Simulation summary

formula  case  method  remark  result
dried amorphous SiO2 surface with strained, exposed Si and a free OH density of 1.4 nm⁻²  C atom (bonded to 2 H, C and Ru, and to Si of the surface) of intact adsorbed (2,4-dimethylpentadienyl)(ethylcyclopentadienyl)ruthenium, adsorbed at a surface density of 0.69 × 10¹⁴ per cm²  r²SCAN on r²SCAN+rVV10 geometries  one small patch, and a learned potential made the glass; the surface is metastable, as it has a lower form  Bader charge of C (ground state) -0.53 e; Bader charge of C (with the core hole, counting its charge) -1.33 e; adsorbate's gain of Bader electrons with the core hole (which overstates the charge transfer) 0.15
splitting of adsorbed cyclo[CH(SiCl2)CHCHCHCH] into surface-bound cyclopentadienyl and SiCl2 on the silicon-terminated (210) face of TiSi (lattice constants b < c < a)  -  harmonic transition-state theory on optB88-vdW//rev-vdW-DF2  the same calculation in rev-vdW-DF2 missed its lab check on barriers; the saddle has no imaginary mode on a rigid slab; the saddle is mainly another motion than the bond's breaking  log10 of the forward rate constant in s⁻¹ (200 °C) 7.6; log10 of the forward rate constant in s⁻¹ (300 °C) 8.3; log10 of the forward rate constant in s⁻¹ (400 °C) 8.8; log10 of the backward rate constant in s⁻¹ (300 °C, per site at unit coverages) 6.5
amorphous gallium zinc oxide with an atomic Ga:Zn ratio of 1:1  O atom (neighbours Ga at 1.83 Å (which has 4 O), Ga at 1.86 Å (4 O), Zn at 2.06 Å (4 O); 2.62 Å from the defect) at interstitial H (charge 0; as H on metal; nearest metals Zn at 1.7 Å, Zn at 2.0 Å, Ga at 3.0 Å, Ga at 3.1 Å and Ga at 3.1 Å)  HSE06 on r²SCAN geometries  a learned potential made the glass; this form is never the stable one in HSE06  net s spin on the atom (in its PAW sphere) 0.004 electrons; net p spin on the atom (in its PAW sphere) 0.080 electrons
pair of neutral Zn and Os atoms in vacuum  lowest state found, repulsive part of V(R), classical collision of moving Os with stationary Zn, lab-frame projectile energy  scalar-relativistic r²SCAN  not checked against measurements  nuclear stopping cross section (at 391 eV) 655 eV Å²; nuclear stopping cross section (at 1173 eV) 1260 eV Å²; nuclear stopping cross section (at 3910 eV) 2420 eV Å²; nuclear stopping cross section (at 11729 eV) 4120 eV Å²
gas-phase reaction Sc(N(CH3)2)3 → Sc(N(CH3)2)2(CH3N) + CH3  -  CCSD(T)//PBE0-D3(BJ)  not checked against measurements  reaction enthalpy at 298 K 337.7 kJ/mol
gaseous GaMe2(nBu)⁺  doublet, cation of: butyldimethylgallium  ωB97X-D3(BJ)  -  zero-point energy 5.263 eV
bare (111)-oriented copper surface  ordered monolayer of the phosphonic acid C12H27O3P (R-PO(OH)2 → RPO3* + H2, R = dodecyl), packing density 5.21 molecules/nm², 2 per supercell  r²SCAN+rVV10 on rev-vdW-DF2 geometries  not checked against measurements; includes a rearrangement of the surface; without spin, though the layer may be magnetic  reaction energy per molecule (from the uncoated surface and the gas, negative if favourable) -1.47 eV
MoO2Br/Mo(321)  -  RPBE//rev-vdW-DF2  the same calculation in rev-vdW-DF2 missed its lab check on binding energies; some starts fell apart, so it may be short-lived  harmonic free energy of adsorption at 10 Pa (200 °C) -3.50 eV; harmonic free energy of adsorption at 10 Pa (300 °C) -3.20 eV; harmonic free energy of adsorption at 10 Pa (400 °C) -2.90 eV
[Ir(NH3)6]3+ (solvent: water)  geometry: octahedral, multiplicity: 1  ωB97M-V/SMD//B3LYP-D4 with 12 explicit outer waters  -  total intrinsic atomic orbital charge on the outer waters 0.39 e
WSe2 (4 layers, stacking AbA/BaB/AbA/BaB)  stacking sequence read from the bottom up, capital letters denote anions  r²SCAN+rVV10  not checked against measurements  share of the conduction band minimum on layer 1 from the bottom 14 %; share of the conduction band minimum on layer 2 from the bottom 36 %; share of the conduction band minimum on layer 3 from the bottom 36 %; share of the conduction band minimum on layer 4 from the bottom 14 %
the asymmetric 48.2° grain boundary (5 -7 1)/(-1 -1 1) (Σ15) in CsCl-type RuAl  -  PBEsol + Landauer transport  the same calculation in r2SCAN missed its lab check on pure metals' clean boundaries; a form of nearly equal energy has another resistance  specific resistance 1.35 fΩ m²; mean electron reflection probability (incident from the (5 -7 1) grain) 64.7 %; mean electron reflection probability (incident from the (-1 -1 1) grain) 65.5 %; Landauer conductance per area 0.4807 ×10¹⁵ S/m²
pseudomorphic V on Pd(100)  1 monolayer  r²SCAN+rVV10  the slab's magnetism may be an artefact  work function 4.17 eV; shortest distance from the first layer to substrate Pd 2.61 Å; Bader charge per atom of the first layer 0.65 e; magnitude of the top layer's Hirshfeld spin moment per atom 3.00 μB; top layer's d-band centre relative to the Fermi level 0.58 eV